First-principles data

Compound & Space group & System & Theory & Result \\
\hline
Mg₂SeTe & I-42d & (100) biaxial strain, ε = -0.75% & evGW0@PBEsol & calculated minimum vertical band gap 3.633 eV \\
Ti₄AsSiN₂ & P-6m2 & - & PET-OMat-S (machine-learned potential) & enthalpy of formation -1.25 eV atom⁻¹ \\
Tl3InP2Bi2 & C2 & - & r²SCAN+rVV10+SOC & volume per atom 32.5 A^3/atom \\
CsRbPtH₂ & R3m & - & HISS & calculated energy gap 3.36 eV \\
InGa₄Sb₂As₃ & R3m & - & PET-OMat-S (machine-learned potential) & enthalpy of formation -0.18 eV atom⁻¹ \\
AlInO₂Cl₂ & Pmm2 & - & HSE06+D3 & volume per atom 17.4 A^3/atom \\
SnSi₃ & Cm & (001)-plane biaxial strain: +3%, cell clamped out of plane & DFT (PBEsol) & total energy per atom referenced to zero strain 22.21 meV per atom; mean in-plane stress (negative in compression) 4.790 GPa \\
K₂SrSnS₄ & I-42m & - & SevenNet-0+D3(BJ) (machine-learned potential) & volume per atom 26.0 A^3/atom \\